Formula  Symmetry  Theory  Atomic volume [Å³/atom]
Ta3Ag3Sn2  P4mm  DFT (LDA)  17.6